DFT results

Q: What does DFT (r2SCAN) give for trigonal ZrGe5O3 in No. 157?
A: The electronic density of states near the Fermi level (within about 0.2 eV) is 0.384 states/eV per atom.

Task: estimate the AM05 result for tetragonal ordered MgSi0.5Ge0.5Sb2 in No. 82 (remark: doubtful).
Answer: average ε∞ 15.13 and directionally averaged long-wavelength refractive index 3.889

Q: What does r2SCAN+D4 give for rhombohedral BaSiO3 in No. 166 (-4.5% strain along [1-100], no Poisson relaxation)?
A: The lowest zone-center optical phonon frequency (negative if imaginary) is 120.0 cm⁻¹, the average ε∞ is 3.699 and the directionally averaged long-wavelength refractive index is 1.923.
When unstrained BaSiO3 (amorphous) is measured, the refractive index is 1.646 (at 589 nm).

Q: What does DFT (r2SCAN) give for tetragonal La4Rh4PbSi3 (lanthanum rhodium lead silicide) in No. 107?
A: The heat of formation is -0.87 eV atom⁻¹.

Task: estimate the DFT (PBEsol) result for orthorhombic TiRuSi2 (titanium ruthenium silicide) in No. 31.
Answer: electronic density of states near the Fermi level (within about 0.2 eV) 0.620 states/eV per atom

Task: estimate the DFT (r2SCAN) result for orthorhombic Ni2Se (nickel selenide) in No. 63.
Answer: electronic density of states near the Fermi level (within about 0.2 eV) 1.042 states/eV per atom

Q: What does AM05 give for monoclinic BaGeS2 in No. 6?
A: The mean atomic volume is 25.6 A^3/atom.

Task: estimate the DFT (r2SCAN) result for tetragonal Ta3W2Ru intermetallic in No. 123.
Answer: bulk resistivity at room temperature 10.5 uOhm cm

Q: What does rVV10 give for trigonal ordered W0.25Mo0.75S1.5Te0.5 in No. 156 (biaxially strained by +2.4% in the (0001) plane)?
A: The mean atomic volume is 21.2 A^3/atom.

Task: estimate the DFT (PBEsol) result for rhombohedral Sr2NiCu intermetallic in No. 160 (remark: doubtful).
Answer: mean magnitude of the group velocity on the Fermi surface 3.720 10⁵ m/s

Q: What does CHGNet 0.3.0 (machine-learned potential) give for Sr2CuZnO4 in P4/mmm (+2% biaxial strain in the (001) plane, other dimensions held)?
A: The strain energy is 6.782 meV atom⁻¹ and the ⟨σ∥⟩ (tension positive) is 3.309 GPa.

Q: What does DFT (r2SCAN) give for SrRhNi in Imma (remark: without LO-TO splitting)?
A: The ω_max(Γ) is 199 cm⁻¹.

Task: estimate the SevenNet-l3i5 (machine-learned potential) result for tetragonal PdAuSn4 intermetallic in No. 123.
Answer: mean atomic volume 24.9 A^3/atom

Task: estimate the hybrid DFT (HSE06) result for tetragonal RbLiWO4 (rubidium lithium tungsten oxide) in No. 82 (-3.6% uniaxial deformation along [001]).
Answer: lowest zone-center optical phonon frequency (negative if imaginary) 74.80 cm⁻¹

Task: estimate the DFT (r2SCAN) result for tetragonal YZrAs (yttrium zirconium arsenide) in No. 129.
Answer: electronic density of states near the Fermi level (within about 0.2 eV) 0.823 states/eV per atom, Drude plasma energy ħω_p averaged over directions 3.425 eV, ħω_p,ab 3.974 eV, intraband plasma frequency ωp (E ∥ c) 1.898 eV, (ρλ)_avg over directions 14.91 10⁻¹⁶ Ω m² and in-plane ρλ product 11.32 10⁻¹⁶ Ω m²

Task: estimate the HSE06+D3(BJ) result for monoclinic Bi2S2Te in No. 12 (-1.5% uniaxial deformation along [100]).
Answer: calculated Eg^dir 1.744 eV, strain energy 1.159 meV atom⁻¹ and σ (uniaxial, tension positive) -0.924 GPa

Q: What does DFT (PBEsol) give for ScTiIrGa in P4mm?
A: The incompressibility is 137 GPa.

Task: estimate the DFT (r2SCAN) result for ZrNbCGe in P-3m1.
Answer: bulk resistivity at room temperature 31.0 uOhm cm

Q: What does DD-r2SCANH give for tetragonal AlCuSiSe4 in No. 82?
A: The calculated band-gap energy is 3.39 eV.

Q: What does SOGGA give for tetragonal ScPt5Si (scandium platinum silicide) in No. 123?
A: The heat of formation is -0.96 eV atom⁻¹.

Task: estimate the MACE-MPA-0 (machine-learned potential) result for tetragonal Sc3Cu2Zn intermetallic in No. 123 (-1% uniaxial deformation along [110]) (remark: without LO-TO splitting).
Answer: ω_max(Γ) 166 cm⁻¹

Task: estimate the DFT (r2SCAN) result for Sc3C2 in P-3m1.
Answer: mean atomic volume 16.6 A^3/atom

Q: What does DFT (PBEsol) give for rhombohedral SnPbAgNaCl6 in No. 146?
A: The mean atomic volume is 27.3 A^3/atom.

Task: estimate the hybrid DFT (HSE06) result for trigonal TlNaAg2Se2 (thallium sodium silver selenide) in No. 164 (at the lattice parameters of KNaAg2Se2).
Answer: calculated Eg^dir 0.715 eV